Q: What does DFT (r2SCAN) give for an In atom (bonded to 5 O; 3.24 Å from the defect) at an O vacancy holding one H (charge +1; as H on metal; the missing O was bonded to 2 Ga and 1 Zn; nearest metals Ga at 1.8 Å, Zn at 2.0 Å, Ga at 2.8 Å, In at 2.9 Å and In at 3.4 Å) in a-InGaZnO4 (remark: such values missed their lab check, which had only other elements; a learned potential made the glass; includes a lasting rearrangement of the glass; the sign means little, as η is near 1)?
A: The QCC C_Q for In-115 is 228 MHz and the EFG tensor asymmetry is 0.96.